Computed values

TlHSnF$_{6}$ in P1, No. 1 was studied in TM, where its calculated smallest direct gap equals 4.249 eV.

Within SevenNet-0 (machine-learned potential), Ga4GeAs2Se in I-42m (remark: without LO-TO splitting) is found to have a highest zone-center phonon frequency of 219 cm-1.

Within r²SCAN, CuSiPS in R3m, No. 160 (remark: without LO-TO splitting) is found to have a highest zone-center phonon frequency of 574 cm-1.

CaSnS2 in P4/nmm (started as P21/m) was studied in PBEsol, where its lattice constant a equals 4.029 Å, its lattice constant c equals 11.45 Å, its density equals 3.985 g/cm³, its mean distance to the nearest neighbour equals 2.821 Å and its shortest distance from Sn to another atom equals 2.849 Å.